First-principles data

[DFT-r2SCAN] monoclinic Ba1 Se3 Si1 (C2/m) (remark: doubtful): hole mass (harmonic mean over directions) = 1.115 m_e